According to DFT (r2SCAN), MgLuAlO4 in R3m has a mean electron effective mass of 0.39 electron masses.